DFT results

Compound, Symmetry, Case, Theory, Result, measured
NiAs-type barium oxide, P63/mmc, -, LDA, Hill shear modulus 32.19 GPa; Young's modulus E in the Hill approximation 85.68 GPa; second-order elastic constant C11 123.5 GPa; second-order elastic constant C12 74.50 GPa; second-order elastic constant C13 46.17 GPa; second-order elastic constant C33 181.1 GPa, "BaO (cubic, Fm-3m): shear modulus = 36 GPa (single crystal, 298 K, Hill average from single-crystal moduli)"
RhNa2SbSe4, P2/m, superlattice period 1 + 1, PBEsol, Hill shear modulus 21.61 GPa; Young's modulus E in the Hill approximation 55.82 GPa; VRH Poisson's ratio 0.291; longitudinal wave velocity of the polycrystalline aggregate 3.694 km/s; v_t (polycrystal) 2.005 km/s; Debye temperature Θ_D from the average sound velocity 235.4 K, -
PtPdTe2, P-3m1, superlattice period 1 + 1, SevenNet-l3i5 (machine-learned potential), Hill shear modulus 11.48 GPa; Young's modulus E in the Hill approximation 33.17 GPa; Γ-point frequency of the computational cell's topmost phonon branch 124.5 cm⁻¹; VRH Poisson's ratio 0.445; longitudinal wave velocity of the polycrystalline aggregate 3.345 km/s; v_t (polycrystal) 1.053 km/s, -
Ba2MoWO8, P2/c, 2 + 2 superlattice, PET-OMat-S (machine-learned potential), Hill shear modulus 22.82 GPa; Young's modulus E in the Hill approximation 60.06 GPa; VRH Poisson's ratio 0.316; longitudinal wave velocity of the polycrystalline aggregate 3.972 km/s; v_t (polycrystal) 2.060 km/s; Debye temperature Θ_D from the average sound velocity 264.1 K, -